First-principles data

Rh7Ag (space group Fm-3m) | r2SCAN+rVV10 | DOS within ~0.2 eV of E$_F$ 1.441 states/eV per atom
C10H6Se2 (space group P-1) | HSE06+D3 | first-shell C bond distance (max.) 1.437 Å
Fe$_9$Al$_8$In$_4$ (space group P1), (100) biaxial strain, ε$_∥$ = +2.25%, ε$_⊥$ = 0 | HSE | DOS within ~0.4 eV of E$_F$ 0.231 states/eV per atom | spin polarisation of the electronic states near the Fermi level -15.99 % | maximum local spin moment 2.834 μ_B
In$_3$Al$_3$P$_2$As$_4$ (space group P3m1), (0001) biaxial strain, ε$_∥$ = +1.5%, ε$_⊥$ = 0 | PBEsol+D3(BJ) | m$_e$* 0.06 m_0
Ti$_5$In$_2$ (space group C2/m), -2% strain applied along the [001] axis | GGA-PBEsol | cell volume per atom 17.5 A^3/atom
TaMoSi$_2$ (space group R-3m) | r²SCAN | cell volume per atom 16.2 A^3/atom
Nb$_4$CrCN$_4$ (space group I4mm) | PBEsol+DMFT | max. long-lived d moment (PM state) 2.138 μ_B | largest unscreened (instantaneous) d-shell local moment 2.668 μ_B
ZrTiMoCo (space group P4mm) | PET-OMat-S (machine-learned potential) (remark: without LO-TO splitting) | highest optical phonon frequency at Γ 276 cm⁻¹
Pt$_3$Au$_5$ (space group Cmmm) | GGA-PBEsol (remark: doubtful) | DOS within ~0.2 eV of E$_F$ 0.524 states/eV per atom
beta-Y$_2$NCl$_3$ (space group C2/m), +2.4% strain applied along the [010] axis | HSE | computed direct gap E$_g$,dir 3.792 eV
PuIr2Si2 (space group P4/nmm), +2.25% uniaxial strain along [110] | PBEsol+SOC (remark: not the ground state) | DOS within ~0.2 eV of E$_F$ 1.563 states/eV per atom | maximum local spin moment 4.409 μ_B | magnitude of the largest atomic orbital magnetic moment 2.865 μ_B
Sn2Zn2SeTe3 (space group Cmmm) | GGA-PBEsol | cell volume per atom 25.8 A^3/atom
C$_4$H$_6$I$_2$N$_2$Zn (space group Cmcm) | PBEsol+D3(BJ) | computed band-gap energy 3.84 eV
Ca3In3Si2TaO14 (space group P321), on the lattice of Ca3Ga3Si2TaO14 | HSE (remark: doubtful) | hole effective mass m$_h$* harmonically averaged over directions 1.318 m_0
LuB$_2$C$_2$ (space group P4/mbm) | GGA-PBEsol | DOS within ~0.2 eV of E$_F$ 0.150 states/eV per atom
monoclinic copper germanium sulphide, biaxial ε$_∥$ = -3%, (100) plane | GGA-PBEsol | mean in-plane stress (negative in compression) -5.263 GPa | hole effective mass m$_h$* harmonically averaged over directions 0.356 m_0
Ni$_2$Fe$_2$Co$_2$Pd (space group Pm), Pm chemical order, 46% hetero-pairs | EAM (force field) | cell volume per atom 11.8 A^3/atom
HfWO$_4$ (space group P4/nmm) | GGA-PBEsol | cell volume per atom 10.2 A^3/atom
La$_2$CI$_2$ (space group P-3m1), cell parameters taken from Y$_2$CI$_2$ | HSE06+D3(BJ) | computed band-gap energy 0.42 eV
Ba$_2$AgLiTe$_2$F$_2$ (space group P-4m2), +6.75% [001]/[100] shear strain | GGA-PBEsol | median optical transition energy 4.782 eV | E$_{strained}$ − E$_{unstrained}$ 10.00 meV atom⁻¹ | σ$_{shear}$ 1.990 GPa
SrGaTaO$_5$ (space group C2/c) | GGA-PBEsol | speed of sound (shear waves, polycrystal) 2.781 km s⁻¹ | Debye temperature from elastic wave velocities 387.6 K
CaZrSiGeO$_7$ (space group P1), (001) biaxial strain, ε$_∥$ = -2.4%, ε$_⊥$ = 0 | HSE (remark: doubtful: two programs disagree under PBEsol) | E$_{strained}$ − E$_{unstrained}$ 15.72 meV atom⁻¹
cadmium(II) selenide (space group Cmcm) | r2SCAN+rVV10 | mass density 6.419 g/cm³ | average nearest-neighbor distance 2.758 Å | length of lattice vector a 3.884 Å | unit-cell parameter b 12.94 Å | c-axis lattice parameter 3.940 Å | mean bond length between the Cd site and its 5 nearest neighbours 2.788 Å [experiment: CdSe (P63mc): density 5.74 g/cm³ (300 K)]
TiGaBr6 (space group R-3) | SevenNet-0 (machine-learned potential) (remark: without LO-TO splitting) | highest optical phonon frequency at Γ 199 cm⁻¹
TiGeO4 (space group I-4), on the lattice of SiGeO4 | GGA-PBEsol | K$_0$ 23 GPa
Cu$_2$SnGeS$_6$ (space group R3) | rev-vdW-DF2 | DOS within ~0.2 eV of E$_F$ 0.659 states/eV per atom
orthorhombic tungstic oxide (space group Pbcn), under 4 GPa pressure | HSE | computed direct gap E$_g$,dir 2.931 eV [experiment: WO3 (P21/c) at ambient pressure: smallest direct gap 3.5 eV (direct optical gap, photoelectrochemical)]
Cu$_5$Fe (space group Cmmm) | PET-OMat-S (machine-learned potential) | K$_0$ 141 GPa
C40 titanium disilicide, under 4.5 GPa pressure | WC | DOS within ~0.2 eV of E$_F$ 0.389 states/eV per atom
CaSeO3 (space group P21/c), -1.5% biaxial strain in the (010) plane | MACE-MPA-0 (machine-learned potential) | E$_{strained}$ − E$_{unstrained}$ 2.078 meV atom⁻¹ | mean in-plane stress (negative in compression) -1.532 GPa
Rb$_2$PbSe$_2$O$_8$ (space group R-3m) | r²SCAN | hole effective mass m$_h$* harmonically averaged over directions 2.775 m_0 | Hill shear modulus 20.32 GPa | Young's modulus E in the Hill approximation 52.73 GPa | c$_{11}$ 70.23 GPa | c$_{12}$ 34.12 GPa
LiCuAlGaSe$_4$ (space group Aem2) | PET-OMAD-S (machine-learned potential) | speed of sound (shear waves, polycrystal) 2.190 km s⁻¹ | Debye temperature from elastic wave velocities 260.9 K